Relaxed structures from a DFT study of Si on Al's site at the As core of the 90° Shockley partial in AlAs (F-43m)

They can include metastable forms and reference structures, such as a clean host or a free molecule. Learned potentials proposed many of the starting structures, and made any amorphous part.

The defect in the dipole's cell (Al287As288Si, charge -3), relaxed in r2SCAN:
576
Lattice="19.6482 -19.728 0.0167 22.0094 19.728 -0.0284 0 0 16.0645" pbc="T T T"
As 20.448 -16.856 0.048
Al 22.741 -16.027 0.039
As 15.68 -13.573 0.037
As 22.637 -13.567 0.023
Al 18.002 -12.745 0.032
Al 24.924 -12.708 0.007
As 10.992 -10.279 0.034
As 17.977 -10.276 0.021
Al 20.299 -9.453 0.014
Al 13.324 -9.437 0.015
As 20.337 -6.989 0.009
Al 15.714 -6.15 0.008
Al 8.612 -6.132 0.03
As 29.551 -3.847 -0.005
As 8.519 -3.674 0.035
As 15.847 -3.692 0.001
Al 3.821 -2.87 0.037
Al 18.208 -2.867 0.002
Al 31.81 -2.948 0.032
As 31.573 -0.593 0.029
As 18.576 -0.423 -0.005
As 38.238 -0.411 0.046
As 7.637 2.876 -0.006
As 21.202 2.881 -0.009
Al 30.671 3.583 0.019
Al 37.785 3.68 0.034
Al 16.695 3.768 -0.006
As 30.664 6.088 0.009
As 16.757 6.212 -0.007
As 23.643 6.169 -0.007
Al 32.998 6.948 0.016
Al 19.054 7.017 -0.007
Al 25.982 6.972 -0.004
As 26.004 9.442 0.001
As 19.063 9.471 -0.002
Al 14.456 10.232 0
Al 21.37 10.285 -0.001
Al 28.335 10.265 0.008
As 14.419 12.674 0.014
As 21.323 12.742 0.006
As 28.301 12.735 0.004
Al 16.688 13.534 0.031
Al 23.633 13.562 0.005
As 23.519 16.02 0.01
Al 18.87 16.873 0.042
As 36.218 -3.714 0.094
As 3.476 -0.421 0.109
Al 35.857 0.319 0.121
Al 1.148 0.417 0.07
Al 7.94 0.4 0.055
As 35.472 2.798 0.056
Al 13.978 0.619 0.255
Al 11.657 0.607 1.369
As 12.258 -3.581 1.87
As 28.772 -0.472 1.938
Al 24.38 0.415 1.936
As 10.977 2.934 1.928
As 19.18 -13.561 2.038
As 26.076 -13.524 1.999
Al 14.478 -12.776 2.044
Al 21.487 -12.74 2.029
As 14.477 -10.286 2.03
As 21.451 -10.28 2.02
As 28.349 -10.269 1.992
Al 16.81 -9.453 2.03
Al 30.667 -9.503 1.998
Al 9.832 -9.413 2.043
Al 23.757 -9.448 2.014
As 30.659 -7.071 1.993
As 16.853 -6.981 2.029
As 23.781 -6.995 2.007
As 9.842 -6.914 2.035
Al 19.191 -6.16 2.018
Al 26.092 -6.181 1.995
Al 32.947 -6.244 2.045
Al 12.191 -6.067 1.965
As 19.327 -3.696 2.019
As 26.183 -3.729 1.986
Al 21.671 -2.857 1.998
Al 28.494 -2.919 1.974
Al 14.7 -2.818 1.992
As 22.013 -0.407 1.99
Al 17.543 0.415 2.032
Al 39.353 0.425 2.042
As 4.24 2.868 2.026
As 17.773 2.878 2.003
As 24.707 2.87 1.983
Al 27.094 3.644 1.978
Al 34.206 3.552 2.046
Al 20.079 3.713 2.004
Al 6.5 3.756 1.979
Al 13.243 3.797 1.971
As 27.153 6.129 1.995
As 34.158 6.066 2.023
As 13.303 6.232 1.998
As 20.18 6.177 2.004
Al 29.502 6.938 2.022
Al 8.725 7.019 1.96
Al 15.608 7 2.003
Al 22.498 6.997 2.004
As 15.611 9.443 2.008
As 29.519 9.434 2.015
As 22.524 9.461 2.01
Al 17.905 10.268 2.009
Al 24.846 10.281 2.011
As 17.864 12.722 2.018
As 24.812 12.748 2.017
Al 20.158 13.554 2.016
Al 27.134 13.584 2.018
As 20.043 16.007 2.022
Al 22.331 16.85 2.017
As 22.026 19.304 2.028
As 16.992 -16.849 2.06
Al 19.295 -16.021 2.054
As 32.944 -3.78 2.077
As 5.035 -3.678 2.053
Si 35.13 -2.867 2.066
Al 7.36 -2.798 2.079
As 34.682 -0.561 2.098
As 15.27 -0.422 2.067
Al 4.664 0.422 2.092
As 31.791 2.743 2.062
As 7.043 -0.347 2.2
Al 31.15 0.322 2.16
As 11.797 -0.391 3.684
Al 11.202 -2.763 3.94
Al 27.716 0.37 3.926
As 15.686 -13.575 4.048
As 22.637 -13.569 4.037
Al 18.005 -12.747 4.044
Al 24.934 -12.741 4.023
As 10.993 -10.285 4.046
As 17.98 -10.281 4.034
As 24.891 -10.289 4.017
Al 20.3 -9.457 4.027
Al 27.195 -9.484 4.002
Al 13.316 -9.411 4.029
As 20.337 -6.995 4.021
As 27.192 -7.048 4
As 13.336 -6.916 4.005
Al 29.508 -6.309 3.997
Al 22.654 -6.16 4.012
Al 15.694 -6.126 4.035
Al 8.686 -6.018 4.048
As 29.535 -3.9 3.95
As 15.798 -3.657 4.042
As 22.778 -3.703 4.006
As 36.237 -3.721 4.015
Al 18.183 -2.85 4.024
Al 25.102 -2.877 3.994
As 25.384 -0.425 3.992
Al 35.927 0.336 3.997
Al 14.094 0.392 4.041
Al 20.912 0.424 4.025
As 28.226 2.815 4.011
As 35.485 2.805 4.03
As 14.331 2.866 3.965
As 21.216 2.88 4.007
As 7.575 3.01 4.013
Al 16.629 3.695 4.003
Al 23.558 3.701 3.997
Al 37.793 3.682 4.03
Al 9.874 3.784 3.959
As 30.656 6.087 4.046
As 9.866 6.228 3.961
As 16.726 6.157 4.01
As 23.658 6.17 4.006
Al 32.997 6.942 4.029
Al 12.164 7.018 4.001
Al 19.028 6.989 4.013
Al 25.997 6.981 4.004
As 12.155 9.45 4.002
As 19.048 9.45 4.02
As 26.028 9.461 4.013
Al 14.46 10.235 4.015
Al 21.356 10.274 4.019
Al 28.362 10.304 4.02
As 14.427 12.671 4.031
As 21.311 12.734 4.027
As 28.363 12.796 4.019
Al 16.695 13.531 4.012
Al 23.62 13.557 4.023
As 23.497 16.015 4.03
Al 18.886 16.871 4.014
As 20.452 -16.855 4.063
Al 22.749 -16.028 4.053
As 8.717 -3.499 4.056
Al 31.763 -2.989 4.117
Al 3.793 -2.877 4.052
As 3.455 -0.423 4.05
As 18.568 -0.406 4.08
As 38.285 -0.412 4.062
Al 1.129 0.417 4.056
Al 30.65 3.585 4.065
Al 8.06 0.611 4.29
As 31.311 -0.595 4.439
Al 10.378 0.604 5.396
As 28.951 -0.608 5.78
As 10.991 2.938 5.946
As 26.069 -13.529 6.045
Al 21.484 -12.745 6.046
As 14.494 -10.256 6.034
As 21.447 -10.284 6.037
As 28.34 -10.282 6.011
Al 23.753 -9.454 6.022
Al 30.65 -9.499 6.026
Al 16.825 -9.444 6.04
As 30.633 -7.072 6.024
As 16.865 -6.979 6.03
As 23.775 -7.001 6.019
Al 19.199 -6.16 6.029
Al 26.089 -6.198 6.01
Al 12.188 -6.067 6.034
As 26.179 -3.751 5.995
As 5.011 -3.709 6.048
As 19.332 -3.702 6.021
As 12.248 -3.577 6.034
Al 28.509 -3.015 5.967
Al 21.673 -2.864 6.018
Al 7.323 -2.816 6.048
As 22.015 -0.416 6.027
Al 24.341 0.428 6.014
As 17.749 2.872 6.016
As 24.691 2.88 6.012
Al 13.277 3.732 5.982
Al 20.069 3.7 6.012
Al 27.066 3.675 6.006
Al 6.496 3.751 6.045
As 34.21 6.147 6.036
As 13.299 6.184 5.996
As 20.175 6.166 6.018
As 27.144 6.151 6.02
Al 8.722 7.006 5.979
Al 15.597 6.992 6.016
Al 22.495 6.987 6.014
Al 29.494 6.955 6.042
As 15.604 9.441 6.026
As 29.516 9.446 6.032
As 22.519 9.451 6.023
Al 17.895 10.285 6.023
Al 24.842 10.268 6.022
As 17.847 12.746 6.033
As 24.801 12.732 6.027
Al 20.146 13.567 6.033
Al 27.122 13.563 6.022
As 20.015 16.022 6.038
Al 22.313 16.857 6.037
As 16.972 -16.849 6.08
Al 19.282 -16.028 6.07
As 19.174 -13.565 6.055
Al 14.516 -12.733 6.054
Al 9.833 -9.417 6.053
As 9.841 -6.919 6.052
Al 32.928 -6.269 6.059
As 32.884 -3.849 6.085
Al 35.081 -2.875 6.068
Al 14.662 -2.794 6.069
As 6.763 -0.415 6.119
As 34.897 -0.427 6.06
Al 4.491 0.409 6.092
Al 17.375 0.423 6.074
Al 39.345 0.425 6.091
As 31.969 2.838 6.066
As 4.226 2.871 6.051
Al 34.303 3.667 6.051
As 22.047 19.317 6.059
As 14.989 -0.347 6.19
Al 32.595 0.431 6.205
As 10.23 -0.409 7.693
Al 10.838 -2.79 7.95
Al 27.966 0.349 7.877
Al 24.922 -12.711 8.04
As 24.885 -10.268 8.034
Al 20.301 -9.451 8.046
Al 27.194 -9.478 8.019
Al 13.324 -9.437 8.047
As 13.365 -6.959 8.021
As 20.338 -6.988 8.04
As 27.19 -7.042 8.021
Al 29.496 -6.271 8.032
Al 15.714 -6.15 8.041
Al 22.66 -6.158 8.03
As 29.525 -3.857 8.013
As 15.847 -3.692 8.034
As 22.792 -3.697 8.023
Al 18.208 -2.867 8.035
Al 25.123 -2.859 8.003
As 31.523 -0.608 8.024
As 18.574 -0.423 8.028
As 25.531 -0.419 7.96
Al 20.895 0.426 8.018
As 28.264 2.818 7.982
As 7.637 2.875 8.026
As 21.201 2.882 8.025
As 14.412 3.017 8.016
Al 23.543 3.705 8.02
Al 9.891 3.768 7.959
Al 16.695 3.769 8.026
As 30.666 6.085 8.042
As 9.861 6.21 7.984
As 16.757 6.213 8.027
As 23.643 6.17 8.028
Al 33.001 6.945 8.047
Al 12.166 6.99 8.005
Al 19.052 7.024 8.025
Al 25.982 6.973 8.03
As 12.157 9.426 8.007
As 26.004 9.443 8.035
As 19.058 9.479 8.031
Al 14.453 10.244 8.035
Al 21.366 10.29 8.031
Al 28.334 10.265 8.042
As 21.316 12.747 8.039
As 28.3 12.736 8.038
Al 16.688 13.561 8.046
Al 23.627 13.564 8.037
As 23.51 16.021 8.04
As 20.446 -16.857 8.08
Al 22.738 -16.029 8.071
As 15.685 -13.563 8.069
As 22.635 -13.568 8.055
Al 18.005 -12.74 8.065
As 10.993 -10.281 8.065
As 17.98 -10.272 8.053
Al 8.611 -6.133 8.063
As 8.519 -3.675 8.068
As 36.235 -3.72 8.073
Al 31.784 -2.974 8.086
Al 3.813 -2.872 8.068
As 3.475 -0.422 8.142
As 38.212 -0.413 8.086
Al 1.147 0.416 8.106
Al 7.94 0.399 8.087
As 35.479 2.829 8.074
Al 30.673 3.578 8.057
Al 37.79 3.692 8.064
As 14.419 12.683 8.056
Al 18.854 16.864 8.055
Al 35.824 0.35 8.194
Al 13.978 0.619 8.287
Al 11.657 0.608 9.401
As 12.258 -3.581 9.902
As 26.072 -13.529 10.031
As 28.341 -10.279 10.024
Al 30.657 -9.514 10.03
Al 23.756 -9.449 10.046
As 30.643 -7.091 10.025
As 23.78 -6.996 10.039
Al 19.193 -6.158 10.05
Al 26.091 -6.183 10.027
Al 12.191 -6.067 9.997
As 26.182 -3.731 10.018
Al 21.675 -2.858 10.031
Al 28.493 -2.919 10.005
Al 14.7 -2.817 10.024
As 28.821 -0.479 9.968
As 22.009 -0.408 10.024
Al 24.374 0.415 9.971
As 10.977 2.934 9.96
As 17.773 2.878 10.035
As 24.707 2.87 10.016
Al 27.095 3.645 10.01
Al 20.077 3.717 10.037
Al 6.497 3.753 10.012
Al 13.243 3.798 10.003
As 27.154 6.129 10.028
As 13.303 6.233 10.03
As 20.178 6.182 10.037
Al 8.721 7.012 9.992
Al 15.607 7.005 10.035
Al 22.496 7.001 10.037
As 15.61 9.447 10.04
As 29.52 9.433 10.048
As 22.52 9.465 10.043
Al 17.899 10.287 10.042
Al 24.843 10.283 10.043
As 24.807 12.75 10.049
Al 20.144 13.564 10.048
Al 22.316 16.849 10.049
As 16.988 -16.848 10.093
Al 19.29 -16.022 10.087
As 19.18 -13.56 10.07
Al 14.48 -12.77 10.077
Al 21.487 -12.74 10.062
As 14.479 -10.281 10.062
As 21.45 -10.28 10.052
Al 9.833 -9.415 10.075
Al 16.812 -9.45 10.062
As 16.855 -6.978 10.061
As 9.842 -6.916 10.068
Al 32.916 -6.223 10.078
As 32.884 -3.793 10.109
As 5.029 -3.678 10.085
As 19.329 -3.695 10.051
Al 7.357 -2.799 10.111
Al 35.107 -2.807 10.098
As 15.269 -0.422 10.099
As 34.593 -0.434 10.137
Al 4.664 0.42 10.124
Al 17.542 0.415 10.065
Al 39.343 0.42 10.074
As 31.807 2.742 10.093
As 4.237 2.866 10.059
Al 34.218 3.555 10.079
As 34.162 6.071 10.055
Al 29.505 6.937 10.054
As 17.85 12.738 10.05
Al 27.131 13.585 10.05
As 20.027 16.015 10.054
As 22.02 19.304 10.06
As 7.043 -0.348 10.232
Al 31.252 0.3 10.192
As 11.797 -0.391 11.716
Al 27.724 0.364 11.934
As 24.887 -10.292 12.05
Al 27.191 -9.489 12.035
As 27.184 -7.054 12.034
As 13.336 -6.915 12.038
Al 29.5 -6.317 12.026
Al 22.656 -6.159 12.045
As 29.501 -3.91 11.996
As 22.782 -3.703 12.04
Al 25.108 -2.878 12.027
Al 11.201 -2.763 11.972
As 25.391 -0.426 12.019
Al 35.902 0.369 11.994
As 28.229 2.811 12.04
As 14.331 2.867 11.998
As 21.215 2.881 12.038
As 7.574 3.009 12.045
Al 16.629 3.697 12.035
Al 23.557 3.702 12.028
Al 9.874 3.783 11.991
As 9.866 6.227 11.993
As 16.725 6.158 12.041
As 23.657 6.172 12.037
Al 12.164 7.019 12.034
Al 19.026 6.996 12.045
Al 25.996 6.982 12.035
As 12.155 9.45 12.034
As 26.028 9.462 12.044
Al 14.458 10.247 12.045
As 28.362 12.796 12.05
As 20.449 -16.855 12.095
Al 22.747 -16.029 12.085
As 15.692 -13.563 12.081
As 22.635 -13.571 12.07
Al 18.01 -12.74 12.076
Al 24.932 -12.743 12.055
As 10.994 -10.286 12.079
As 17.983 -10.276 12.066
Al 20.302 -9.454 12.06
Al 13.316 -9.41 12.062
As 20.339 -6.993 12.054
Al 15.695 -6.125 12.067
Al 8.685 -6.018 12.079
As 15.799 -3.656 12.074
As 36.254 -3.724 12.1
As 8.716 -3.5 12.087
Al 31.734 -3.019 12.128
Al 3.786 -2.878 12.085
Al 18.184 -2.85 12.056
As 3.454 -0.424 12.082
As 18.567 -0.406 12.113
As 38.262 -0.414 12.087
Al 1.128 0.416 12.084
Al 14.093 0.393 12.074
Al 20.91 0.425 12.058
As 35.494 2.838 12.078
Al 30.655 3.578 12.091
Al 37.799 3.696 12.066
As 30.659 6.082 12.077
Al 33 6.939 12.061
As 19.043 9.459 12.052
Al 21.352 10.279 12.051
Al 28.362 10.304 12.051
As 14.427 12.681 12.053
As 21.304 12.739 12.059
Al 16.696 13.56 12.061
Al 23.614 13.559 12.056
As 23.488 16.016 12.064
Al 18.87 16.862 12.067
Al 8.059 0.611 12.323
As 31.31 -0.612 12.49
Al 10.378 0.603 13.429
As 28.955 -0.61 13.791
As 28.34 -10.282 14.043
Al 26.089 -6.198 14.043
As 26.178 -3.75 14.037
Al 28.508 -3.016 14.01
Al 21.674 -2.864 14.05
Al 24.345 0.427 14.04
As 10.991 2.938 13.978
As 17.749 2.872 14.048
As 24.692 2.88 14.042
Al 13.277 3.732 14.015
Al 20.069 3.7 14.043
Al 27.066 3.675 14.03
As 13.299 6.184 14.029
As 20.175 6.167 14.047
As 27.144 6.151 14.049
Al 8.722 7.006 14.011
Al 15.597 6.992 14.047
Al 22.495 6.987 14.045
As 16.973 -16.848 14.113
Al 19.283 -16.027 14.104
As 19.174 -13.564 14.088
As 26.069 -13.529 14.077
Al 14.516 -12.733 14.086
Al 21.484 -12.745 14.079
As 14.494 -10.256 14.068
As 21.447 -10.283 14.07
Al 23.753 -9.454 14.056
Al 30.65 -9.499 14.055
Al 9.833 -9.417 14.084
Al 16.825 -9.443 14.073
As 30.633 -7.072 14.055
As 16.865 -6.979 14.063
As 23.775 -7 14.053
As 9.841 -6.919 14.084
Al 32.928 -6.269 14.078
Al 19.199 -6.16 14.061
Al 12.188 -6.067 14.066
As 32.884 -3.849 14.107
As 5.011 -3.708 14.078
As 19.333 -3.702 14.054
As 12.248 -3.577 14.066
Al 35.081 -2.872 14.091
Al 7.323 -2.816 14.079
Al 14.661 -2.794 14.101
As 22.018 -0.415 14.057
As 34.899 -0.425 14.071
Al 4.491 0.409 14.123
Al 17.375 0.423 14.106
Al 39.347 0.425 14.096
As 31.97 2.837 14.098
As 4.226 2.871 14.082
Al 34.303 3.668 14.091
Al 6.496 3.751 14.077
As 34.21 6.147 14.075
Al 29.495 6.954 14.07
As 15.605 9.441 14.053
As 29.516 9.445 14.063
As 22.519 9.452 14.053
Al 17.895 10.285 14.062
Al 24.842 10.268 14.053
As 17.847 12.746 14.076
As 24.801 12.732 14.057
Al 20.146 13.567 14.071
Al 27.122 13.563 14.053
As 20.016 16.022 14.088
Al 22.314 16.857 14.079
As 22.048 19.317 14.087
As 6.763 -0.415 14.152
As 14.989 -0.347 14.222
Al 32.598 0.432 14.25
As 10.23 -0.408 15.726
Al 27.971 0.357 15.889
Al 25.12 -2.857 16.038
Al 10.838 -2.79 15.981
As 25.536 -0.418 15.985
Al 20.898 0.426 16.049
As 28.264 2.822 16.01
As 14.412 3.017 16.049
Al 23.544 3.704 16.049
Al 9.891 3.769 15.992
As 9.861 6.211 16.016
Al 12.166 6.99 16.037
As 12.157 9.427 16.039
As 24.889 -10.265 16.067
Al 27.199 -9.473 16.052
As 13.365 -6.959 16.053
As 27.197 -7.036 16.055
Al 29.504 -6.264 16.061
Al 22.659 -6.158 16.063
As 22.79 -3.697 16.057
